LaRhSn₃ (space group I4mm), (100) face, 9.5 Å film by HISS+SOC (remark: doubtful: it includes the strain energy of another functional's geometry) -> surface formation energy 0.87 J/m2